Simulation summary

formula  case  functional  remark  Zn 1s XPS binding energy shift (initial-state approximation) referenced to the mean of all Zn sites in the defect-free film [eV]  initial-state zinc 1s core-electron binding energy minus that of the same atom without the defect [eV]
a-InZnO (In:Zn = 1:3)  Zn atom (bonded to 4 O; 3.79 Å from the defect) (the higher in shift of 2 such) at an O vacancy with one H 3.4 Å away (charge -1; as H on metal; the missing O was bonded to 4 Zn; the metals nearest to the vacant site are In at 1.8 Å, Zn at 1.9 Å, Zn at 1.9 Å, Zn at 2.7 Å and Zn at 3.1 Å)  r2SCAN  not checked against measurements; a learned potential made the glass; it may ionize in a larger cell; metals trap two of the electrons, and in HSE06 such forms are almost never as stable as charge +1; without the cell's charged background, about 0.2 eV higher per unit of positive charge; with the core hole its sign may differ  -0.02  0.10